Within DFT-r2SCAN, MnPd7Te2 [I4/mmm, No. 139] is found to have a formation energy of -0.3 eV per atom.
Within r²SCAN+rVV10, C15H12N2OS [P-1, No. 2] is found to have a formation energy of -0.1 eV per atom.
RbAgCuCl5 [C2/c, No. 15] was studied in r²SCAN+U+rVV10, where its formation energy equals -1.0 eV per atom.
C15H20ClNO3 [P-1] was studied in r²SCAN+rVV10, where its formation energy equals -0.2 eV per atom.
RhZnIn2 [P63/mmc] was studied in DFT-r2SCAN, where its formation energy equals -0.3 eV per atom.
Within DFT-r2SCAN, K2BaNpO5 [Immm, No. 71] is found to have a formation energy of -2.8 eV per atom.
Pd8AuSi2 [Immm] was studied in DFT-r2SCAN, where its formation energy equals -0.4 eV per atom.
Within r²SCAN+rVV10, Y5InSe4 [I4/m, No. 87] is found to have a formation energy of -1.8 eV per atom.
Sr2CaAl2As4 [C2/m] was studied in r²SCAN+rVV10, where its formation energy equals -1.1 eV per atom.
Within DFT-r2SCAN, CaNi4AsP2 [P4/mmm, No. 123] is found to have a formation energy of -0.7 eV per atom.
Within r²SCAN+rVV10, La8GeAs5 [I-4, No. 82] is found to have a formation energy of -1.5 eV per atom.
Within r²SCAN+rVV10, Ca2AgScTe4 [P2/m, No. 10] is found to have a formation energy of -1.3 eV per atom.
Cu2InSe2S [Cc, No. 9] was studied in DFT-r2SCAN, where its formation energy equals -0.5 eV per atom.
Within DFT-r2SCAN, VPdPt [Imm2, No. 44] is found to have a formation energy of -0.5 eV per atom.
Within DFT-r2SCAN, La2Ni3Zn2 [C2/m, No. 12] is found to have a formation energy of -0.3 eV per atom.
Within DFT-r2SCAN, MgMoRh6 [P4/mmm, No. 123] is found to have a formation energy of -0.3 eV per atom.
Zr2TiNi2Pd2As4 [Pm] was studied in DFT-r2SCAN, where its formation energy equals -0.8 eV per atom.
Within DFT-r2SCAN, W2Rh3Pt3 [Pm, No. 6] is found to have a formation energy of -0.3 eV per atom.
Hf6AuSn [Pm-3, No. 200] was studied in DFT-r2SCAN, where its formation energy equals -0.3 eV per atom.
Ba4ZnIn3 [P4/mmm] was studied in DFT-r2SCAN, where its formation energy equals -0.4 eV per atom.
Co3Ni [P63/mmc, No. 194] was studied in DFT-r2SCAN, where its formation energy equals 0.0 eV per atom.
TiCuAu2 [Pmmn, No. 59] was studied in DFT-r2SCAN, where its formation energy equals -0.3 eV per atom.
Within DFT-r2SCAN, LiSr2TcN4 [P21/m] is found to have a formation energy of -0.9 eV per atom.
Y6BiO12 [R-3, No. 148] was studied in DFT-r2SCAN, where its formation energy equals -3.2 eV per atom.
Within DFT-r2SCAN, Na2PaTiS4 [P2/m, No. 10] is found to have a formation energy of -1.7 eV per atom.
MgTi3N [Pm-3m, No. 221] was studied in DFT-r2SCAN, where its formation energy equals -0.8 eV per atom.
Mo2Rh3Pt3 [Pm, No. 6] was studied in DFT-r2SCAN, where its formation energy equals -0.3 eV per atom.
Within DFT-r2SCAN, WMnCo2 [P4/mmm, No. 123] is found to have a formation energy of 0.0 eV per atom.
2H-NbS2 [P63/mmc] was studied in r²SCAN+rVV10, where its formation energy equals -1.2 eV per atom. Experimentally, NbS2 (phase not stated) has a formation enthalpy of -356 kJ/mol (298.15 K).
BaSrGdNbO6 [P-1] was studied in DFT-r2SCAN, where its formation energy equals -3.3 eV per atom.
LiNiPt2 [Cmmm, No. 65] was studied in DFT-r2SCAN, where its formation energy equals -0.4 eV per atom.
Within r²SCAN+U, AgMnO3 [P-1, No. 2] is found to have a formation energy of -1.1 eV per atom.